DFT results

Os3ScTiZr (Amm2); r2SCAN+rVV10; work of adhesion to MgO(001) by r2SCAN+rVV10 1.31 J/m²